{"formula": "Li₂Ca₂BrCl₅", "sg": "#1", "xc": "DFT (r2SCAN)", "remark": "doubtful", "CBM effective mass [m₀]": 0.44}
{"formula": "LiNbOsSi", "sg": "#216", "xc": "mBEEF", "CBM effective mass [m₀]": 0.30}